Simulation summary

LaMn2Si2 [I4/mmm] | r2SCAN meta-GGA (remark: doubtful) | softest optical mode frequency at q = 0 (negative if unstable): 151.1 cm^-1
sodium lithium molybdenum fluoride NaLi₂MoF₆ [R-3], under uniaxial strain of -1.5% in the [0001] direction | GGA-PBEsol | softest optical mode frequency at q = 0 (negative if unstable): 111.6 cm^-1
titanium zinc telluride Ti₆ZnTe₂ [P-62m] | GGA-PBEsol (remark: without LO-TO splitting) | maximum zone-center phonon frequency (no LO-TO splitting): 311 cm^-1
W-Al compound WAl₃ [Pm-3m], lattice parameters set to TiAl₃ values | vdW-DF3-opt2 (remark: without LO-TO splitting) | maximum zone-center phonon frequency (no LO-TO splitting): 329 cm^-1